Calculated properties

When GaIr5W4 [P4/mmm] is calculated with DFT (r2SCAN) (remark: metallic, and in good metals electrons carry most of the heat), the bulk modulus divided by modulus of rigidity is 1.85, the P-wave velocity VP is 5.33 km s⁻¹, the transverse acoustic velocity is 2.99 km s⁻¹, the vm is 3.32 km s⁻¹, the T_Debye is 404 K and the minimum lattice thermal conductivity is 1.0 W m⁻¹ K⁻¹.
We ran DFT (r2SCAN) on InScFr2F6 [Fm-3m] and found that its mean atomic volume is 20.7 Å^3/atom.
We ran r2SCAN shifted to the HSE06 gap+SOC on Bi2CsBr7 [P-1] and found that its refractive index at 589 nm in a direction 24° from the a axis is 2.39, its n at 589 nm along the indicatrix axis 31° from the crystallographic c axis is 2.42 and its n(589 nm) at 35° from the b axis is 2.43.
When C25H34O3 [P1] is calculated with hybrid DFT (HSE06), the computed bandgap energy is 4.11 eV.
We ran r2SCAN+rVV10 on AgNa2PSe4 [I-4] and found that its hull distance is 35 meV per atom, its E_coh is 3.10 eV atom⁻¹ and its volumetric mass density is 4.17 g/cm3.
We ran r2SCAN+U on Mn3Sr4O10 [I4/mmm] and found that its effective mass of holes in the a–b plane is 1.1 m_0.
We ran DFT (r2SCAN) on Pt2La2Ge [Immm] and found that its lanthanum 5d density of states at the Fermi energy per eV per lanthanum atom is 0.41, its lanthanum 4f density of states at the Fermi energy per eV per lanthanum atom is 0.052, its platinum 5d density of states at the Fermi energy per eV per platinum atom is 0.094, its germanium 4s density of states at the Fermi energy per eV per germanium atom is 0.020 and its germanium 4p density of states at the Fermi energy per eV per germanium atom is 0.18.
When Cu2FeSc8 [C2/m] is calculated with DFT (r2SCAN), the elastic modulus c11 is 109 GPa, the elastic modulus c12 is 44.6 GPa, the elastic modulus c13 is 52.3 GPa, the elastic modulus c22 is 127 GPa, the elastic modulus c23 is 46.1 GPa and the elastic modulus c33 is 115 GPa.
We ran DFT (r2SCAN) on HfTiNi2Ge4 [P4mm] and found that its magnitude of the Ti spin magnetic moment with spin-orbit coupling is 0.19 μB, its magnitude of the Ni spin magnetic moment with spin-orbit coupling is 0.45 μB and its total spin moment (SOC included) is 1.17 μB per formula unit.
When Ta7GdO19 [P-6c2] is calculated with DFT (r2SCAN), the d(log moment)/d(log volume) is 0.03 and the B is 202 GPa.
When Mg4MnPt5 [P4/mmm] is calculated with DFT (r2SCAN), the total magnetic moment per atom is 0.00 μB/atom.
We ran DFT (r2SCAN) on In3ZnHf5 [P63/mcm] and found that its total magnetic moment per atom is 0.00 μB/atom.